HSE gives BaYCo2O5 (P4/nmm, no. 129) a theoretical least direct gap of 2.06 eV, a density of 6.20 g/cm³ and an energy above competing phases of 44 meV/atom.

r²SCAN gives KNa2VO4 (I-42m) a theoretical least direct gap of 4.32 eV.

HSE gives Dy(OH)3 (dysprosium trihydroxide) (P63/m, no. 176) (remark: 4f levels left out) a theoretical least direct gap of 6.01 eV.

HSE gives BeP2O6 (I-42d) a theoretical least direct gap of 8.30 eV.